First-principles data

[PET-OMat-S (machine-learned potential)] ZrPt2Si2 [P4/nmm], (100) surface, 7.8 Å film: surface energy = 1.53 J/m2
[LDA] C2 Ga1 Sb1 Sc4(11-20) surface [#187], 8.3 Å thick (remark: doubtful: it includes the strain energy of another functional's geometry): surface energy = 1.49 J/m2